Computed values

We ran DFT (PBE) on NaAgO (space group I4/mmm) and found that its hole conductivity effective mass (directional harmonic mean) is 3.567 m_e.

When Ga2O3 (space group Pna21) (on the lattice of Al2O3) is calculated with DFT (PBEsol) (remark: doubtful), the hole conductivity effective mass (directional harmonic mean) is 3.196 m_e.